{"compound": "Al6Ga2Ru", "space_group": "P31m", "system": "neutral Al_Ga center, supercell size: 27 atoms, reference: pure elements", "method": "DFT (r2SCAN)", "formation energy E_f [eV]": 0.20}
{"compound": "CuPt2", "space_group": "P3m1", "system": "neutral V_Cu center (next to 5 Cu and 7 Pt), supercell size: 36 atoms, chemical potential limit: Pt-rich", "method": "hybrid DFT (HSE06)", "remark": "doubtful: it includes the strain energy of another functional's geometry", "formation energy E_f [eV]": 0.83}